| crystal | functional | remark | result |
|---|---|---|---|
| Si22.1La13.5O64.4 glass | r2SCAN+rVV10 | a learned potential made the glass; this method failed its lab check; its conductivities tend to be low | k_AF (T = 600 K) 0.739 W/m·K |
| amorphous Ta59La41 oxide | r2SCAN+rVV10 | a learned potential made the glass; this method failed its lab check; its conductivities tend to be low | k_AF (T = 100 K) 0.365 W/m·K; k_AF (T = 150 K) 0.482 W/m·K; k_AF (T = 200 K) 0.569 W/m·K; k_AF (T = 250 K) 0.632 W/m·K; k_AF (T = 400 K) 0.735 W/m·K; k_AF (T = 500 K) 0.767 W/m·K |
| Al24Y8.1Hf6.6O61.3 glass | r2SCAN+rVV10 | a learned potential made the glass; this method failed its lab check; its conductivities tend to be low | k_AF (T = 600 K) 1.21 W/m·K |
| HfSiO4 glass | r2SCAN+rVV10 | a learned potential made the glass; this method failed its lab check; its conductivities tend to be low | k_AF (T = 100 K) 0.314 W/m·K; k_AF (T = 150 K) 0.415 W/m·K; k_AF (T = 200 K) 0.488 W/m·K; k_AF (T = 250 K) 0.543 W/m·K; k_AF (T = 400 K) 0.643 W/m·K; k_AF (T = 500 K) 0.680 W/m·K |
| GeTeS glass (atomic ratio Ge:Te:S = 16:50:34) | r2SCAN+rVV10 | a learned potential made the glass; the alloy has partly unmixed; this method failed its lab check; its conductivities tend to be low | k_AF (T = 600 K) 0.134 W/m·K |
| Hf24.6Al16.4O29.5N29.5 glass | r2SCAN+rVV10 | a learned potential made the glass; this method failed its lab check; its conductivities tend to be low | k_AF (T = 600 K) 0.939 W/m·K |
| Hf23.8Al16.5O34.6N25.1 glass | r2SCAN+rVV10 | a learned potential made the glass; this method failed its lab check; its conductivities tend to be low | k_AF (T = 600 K) 0.946 W/m·K |
| Al20B20O60 glass | r2SCAN+rVV10 | a learned potential made the glass; this method failed its lab check; its conductivities tend to be low | k_AF (T = 600 K) 1.15 W/m·K |
| amorphous Si54Ge27Al19 oxide | r2SCAN+rVV10 | a learned potential made the glass; the cells have voids; this method failed its lab check; its conductivities tend to be low | k_AF (T = 100 K) 0.425 W/m·K; k_AF (T = 150 K) 0.565 W/m·K; k_AF (T = 200 K) 0.657 W/m·K; k_AF (T = 250 K) 0.721 W/m·K; k_AF (T = 400 K) 0.835 W/m·K; k_AF (T = 500 K) 0.876 W/m·K |
| In26.9Ge7.5Zn5.1O60.5 glass | r2SCAN+rVV10 | a learned potential made the glass; this method failed its lab check; its conductivities tend to be low | k_AF (T = 100 K) 0.434 W/m·K; k_AF (T = 150 K) 0.558 W/m·K; k_AF (T = 200 K) 0.642 W/m·K; k_AF (T = 250 K) 0.699 W/m·K; k_AF (T = 400 K) 0.786 W/m·K; k_AF (T = 500 K) 0.812 W/m·K |
| Ti12.1Zr10.5Nb9.2O68.2 glass | r2SCAN+rVV10 | a learned potential made the glass; this method failed its lab check; its conductivities tend to be low | k_AF (T = 600 K) 1.21 W/m·K |
| Ta19.8W7.7O72.5 glass | r2SCAN+rVV10 | a learned potential made the glass; this method failed its lab check; its conductivities tend to be low | k_AF (T = 100 K) 0.312 W/m·K; k_AF (T = 150 K) 0.411 W/m·K; k_AF (T = 200 K) 0.481 W/m·K; k_AF (T = 250 K) 0.532 W/m·K; k_AF (T = 400 K) 0.623 W/m·K; k_AF (T = 500 K) 0.654 W/m·K |
| SiCN0.381 glass (2.716 g/cc) | r2SCAN+rVV10 | a learned potential made the glass; this method failed its lab check; its conductivities tend to be low | k_AF (T = 100 K) 0.503 W/m·K; k_AF (T = 150 K) 0.804 W/m·K; k_AF (T = 200 K) 1.02 W/m·K; k_AF (T = 250 K) 1.17 W/m·K; k_AF (T = 400 K) 1.41 W/m·K; k_AF (T = 500 K) 1.49 W/m·K |
| amorphous Ti73Ta14Zn13 oxide | r2SCAN+rVV10 | a learned potential made the glass; this method failed its lab check; its conductivities tend to be low | k_AF (T = 600 K) 1.24 W/m·K |
| Hf22.6Ta9.2O68.2 glass | r2SCAN+rVV10 | a learned potential made the glass; this method failed its lab check; its conductivities tend to be low | k_AF (T = 100 K) 0.408 W/m·K; k_AF (T = 150 K) 0.562 W/m·K; k_AF (T = 200 K) 0.679 W/m·K; k_AF (T = 250 K) 0.766 W/m·K; k_AF (T = 400 K) 0.910 W/m·K; k_AF (T = 500 K) 0.956 W/m·K |
| Ta20.4La11.5O68.2 glass | r2SCAN+rVV10 | a learned potential made the glass; this method failed its lab check; its conductivities tend to be low | k_AF (T = 100 K) 0.362 W/m·K; k_AF (T = 150 K) 0.472 W/m·K; k_AF (T = 200 K) 0.551 W/m·K; k_AF (T = 250 K) 0.608 W/m·K; k_AF (T = 400 K) 0.702 W/m·K; k_AF (T = 500 K) 0.732 W/m·K |
| Hf27.6La6.9O65.5 glass | r2SCAN+rVV10 | a learned potential made the glass; this method failed its lab check; its conductivities tend to be low | k_AF (T = 600 K) 0.922 W/m·K |
| In20.8Sn9.3Zn5.4Si3.1O61.4 glass | r2SCAN+rVV10 | a learned potential made the glass; this method failed its lab check; its conductivities tend to be low | k_AF (T = 100 K) 0.418 W/m·K; k_AF (T = 150 K) 0.546 W/m·K; k_AF (T = 200 K) 0.632 W/m·K; k_AF (T = 250 K) 0.691 W/m·K; k_AF (T = 400 K) 0.781 W/m·K; k_AF (T = 500 K) 0.807 W/m·K |
| Zr19.8Si13.3La2.9O50.5N13.4 glass | r2SCAN+rVV10 | a learned potential made the glass; this method failed its lab check; its conductivities tend to be low | k_AF (T = 100 K) 0.410 W/m·K; k_AF (T = 150 K) 0.578 W/m·K; k_AF (T = 200 K) 0.698 W/m·K; k_AF (T = 250 K) 0.784 W/m·K; k_AF (T = 400 K) 0.926 W/m·K; k_AF (T = 500 K) 0.972 W/m·K |
| La21.6Al18.4O60 glass | r2SCAN+rVV10 | a learned potential made the glass; this method failed its lab check; its conductivities tend to be low | k_AF (T = 100 K) 0.389 W/m·K; k_AF (T = 150 K) 0.534 W/m·K; k_AF (T = 200 K) 0.636 W/m·K; k_AF (T = 250 K) 0.706 W/m·K; k_AF (T = 400 K) 0.815 W/m·K; k_AF (T = 500 K) 0.848 W/m·K |
| amorphous Zn59Si21W20 oxide | r2SCAN+rVV10 | a learned potential made the glass; this method failed its lab check; its conductivities tend to be low | k_AF (T = 600 K) 0.664 W/m·K |
| SbSeS glass (atomic ratio Sb:Se:S = 17:73:10) | r2SCAN+rVV10 | a learned potential made the glass; this method failed its lab check; its conductivities tend to be low | k_AF (T = 600 K) 0.137 W/m·K |
| Al26.8La13.2O60 glass | r2SCAN+rVV10 | a learned potential made the glass; this method failed its lab check; its conductivities tend to be low | k_AF (T = 600 K) 1.06 W/m·K |
| amorphous Hf-Al-Si-O-N (cation ratio Hf:Al:Si = 56:35:9, N/(N+O) = 0.3) | r2SCAN+rVV10 | a learned potential made the glass; this method failed its lab check; its conductivities tend to be low | k_AF (T = 600 K) 0.987 W/m·K |